orthorhombic Pb2BiNbO6 in Pmm2, #25 by PBEsol (remark: doubtful) → hole effective mass (harmonic mean over directions) 1.500 m0
triclinic Se5S in P1, #1, -1% axial strain in the [001] direction by GLLB-SC (remark: doubtful) → hole effective mass (harmonic mean over directions) 0.431 m0
tetragonal Na2Zn2O3 in P4_32_12, #96, under biaxial strain of +2% in the (100) plane by PBEsol → hole effective mass (harmonic mean over directions) 0.802 m0, strain energy 3.203 meV per atom, average in-plane stress (tensile positive) 2.090 GPa
monoclinic MgZn2O3 in C2/m, #12 by PBEsol (remark: doubtful) → hole effective mass (harmonic mean over directions) 1.234 m0
monoclinic Zn2Sn3O8 in C2/m, #12, 1.5 GPa by PBE+D3(BJ) (remark: doubtful) → hole effective mass (harmonic mean over directions) 5.530 m0
orthorhombic lanthanum scandate in Pnma, #62 by PBE → hole effective mass (harmonic mean over directions) 1.049 m0
orthorhombic ordered LaCl1.5I1.5 in Amm2, #38 by LDA (VWN) (remark: doubtful) → hole effective mass (harmonic mean over directions) 0.803 m0
orthorhombic ScPb2NbO6 in Pmm2, #25, +0.8% axial strain in the [010] direction by r2SCAN (remark: doubtful) → hole effective mass (harmonic mean over directions) 0.570 m0
tetragonal CsAgF2 in P4/mmm, #123 by r2SCAN+D3(BJ) → hole effective mass (harmonic mean over directions) 1.819 m0
tetragonal TaSbV2O10 in P4, #75, under biaxial strain of +0.8% in the (001) plane by PBEsol (remark: doubtful) → hole effective mass (harmonic mean over directions) 1.847 m0
orthorhombic PbSrHfSnO6 in Pmmm, #47, lattice fixed to that of BaSrHfSnO6 by PBE (remark: doubtful) → hole effective mass (harmonic mean over directions) 1.602 m0
alpha-cristobalite SiO2 in P43212, at 7.5 GPa by LDA → hole effective mass (harmonic mean over directions) 1.701 m0
cubic AlGe2TaO6 in Fm-3m, #225, 2.5 GPa by r2SCAN+rVV10 → hole effective mass (harmonic mean over directions) 0.428 m0
hexagonal In2GaAlO6 in P-6m2, #187, +1.6% axial strain in the [0001] direction by LDA (remark: doubtful) → hole effective mass (harmonic mean over directions) 1.937 m0
tetragonal Mg2HfTiO6 in P4/mmm, #123 by PBEsol (remark: doubtful) → hole effective mass (harmonic mean over directions) 1.595 m0
monoclinic HfTi2VO8 in Cm, #8 by PBEsol (remark: doubtful: the gap is so narrow that the bands may be inverted) → hole effective mass (harmonic mean over directions) 4.469 m0
tetragonal ordered Cd0.5Zn0.5Se in P-4m2, #115 by AM05 → hole effective mass (harmonic mean over directions) 0.194 m0
Sr2TiSnO6 in I4/m by PBEsol (remark: doubtful) → hole effective mass (harmonic mean over directions) 1.683 m0
K3Sb2Cl9 in P321 by LDA → hole effective mass (harmonic mean over directions) 0.914 m0
NaLaZr2O6 in I-42m by PBEsol → hole effective mass (harmonic mean over directions) 1.201 m0
rhombohedral ordered InSe0.5S0.5 in R3m, #160 by PBEsol+D3(BJ) → hole effective mass (harmonic mean over directions) 0.146 m0, G_Hill 18.19 GPa, Hill Young's modulus E_H 46.66 GPa, C11 73.16 GPa, C12 26.21 GPa
monoclinic YScSi2O7 in C2, #5, under biaxial strain of -0.8% in the (100) plane by PBEsol (remark: doubtful) → hole effective mass (harmonic mean over directions) 2.112 m0
cubic La2Zr2O7 (lanthanum zirconate) in Fd-3m, #227, [001] axis strained by +4.5%, remaining dimensions unchanged by PBE (remark: doubtful) → hole effective mass (harmonic mean over directions) 0.820 m0
tetragonal YAlO3 (yttrium orthoaluminate) in I4/mcm, #140 by LAK (remark: doubtful) → hole effective mass (harmonic mean over directions) 1.020 m0